First-principles data

crystal  symmetry  system  method  remark  axial hyperfine parameter b of ⁹¹Zr (defined by A∥ = a + 2b) [MHz]
monoclinic ZrO2  P21/c  Mg on Zr's site next to Si on Zr's site, charge -1, spin 1/2, about C1 symmetry, nucleus: Zr with 7 O at 2.09 to 2.19 Å, 2.09 Å from the atom with the most spin  HSE06  this charge is never the stable one; the isotropic part lacks core polarization  0.50